We ran r²SCAN shifted to the HSE06 gap on K4Ge9O20 in No. 88 and found that its long-wavelength index of refraction is 1.67, its clamped-ion dielectric permittivity ε(∞) is 2.79, its index of refraction n for 589 nm light is 1.69, its double refraction at long wavelengths is 0.005, its Δn(589 nm) is 0.005 and its Abbe's number is 53.
When MgHTe in C2/m is calculated with r²SCAN+rVV10 shifted to the HSE06 gap, the long-wavelength index of refraction is 2.16, the clamped-ion dielectric permittivity ε(∞) is 4.67, the index of refraction n for 589 nm light is 2.28, the double refraction at long wavelengths is 0.083, the Δn(589 nm) is 0.104 and the Abbe's number is 14.
We ran r²SCAN shifted to the HSE06 gap on wesselsite (strontium copper tetrasilicate) and found that its long-wavelength index of refraction is 1.56, its clamped-ion dielectric permittivity ε(∞) is 2.44, its index of refraction n for 589 nm light is 1.57, its double refraction at long wavelengths is 0.025, its Δn(589 nm) is 0.028 and its Abbe's number is 75. Experimentally, it has a refractive index of 1.59 (wesselsite, at 589 nm, along c).
We ran r²SCAN+rVV10 shifted to the HSE06 gap on CdB12H12 in No. 9 and found that its long-wavelength index of refraction is 1.92, its clamped-ion dielectric permittivity ε(∞) is 3.68, its index of refraction n for 589 nm light is 1.96, its double refraction at long wavelengths is 0.072, its Δn(589 nm) is 0.084 and its Abbe's number is 32.